First-principles data

With r2SCAN, we obtain for an O atom (bonded to 3 Ga; 3.33 Å from the defect) at an O vacancy holding two H (charge 0; as two H on metals; the missing O was bonded to 1 In and 3 Ga; nearest metals Ga at 2.1 Å, Ga at 2.1 Å, In at 2.3 Å, Ga at 2.8 Å and In at 3.5 Å) in amorphous In-Ga oxide (In:Ga = 1:5) (remark: such values missed their lab check; a learned potential made the glass) a NQCC C_Q for ¹⁷O of 5.57 MHz and an asymmetry ηQ of the quadrupole coupling tensor of 0.13.
Calculations on the aqueous cleavage of the Si-N bond of Si(NH2)2F-NHSiH3 (a cluster model of silicon nitride) by OH⁻ (3 further explicit waters, etchant at 1 mol/L, associative path) with r²SCAN-D4/SMD//B3LYP-D4 (remark: this method missed its lab check; the change with temperature is unreliable; ωB97M-V's Si-N barriers are far below those from measured etch rates) yield a decadic logarithm of the Eyring–Polanyi rate per bond in s⁻¹ at 80 °C with etchant at 1 mol dm⁻³ of 4.2.
Calculations on the aqueous half-reaction [RuOF3(OH)(H2O)] + 2 e⁻ ⇌ [RuF3(OH)3]²⁻ with r²SCAN-D4/SMD//B3LYP-D4 with no outer waters and a literature proton hydration energy (remark: the same calculation in ωB97M-V/SMD missed its lab check; the method's mean absolute error on like measurements is 0.26 V) yield a standard redox potential (vs. SHE) of 0.93 V.
With HISS, we obtain for amorphous InGaZnO4 containing an H_i defect (168-atom sample no. 4) (remark: a learned potential made the glass; the activation energy is too high, to judge by measurements) a long-range migration barrier from the lowest-energy site, charge state +1 of 1.70 eV.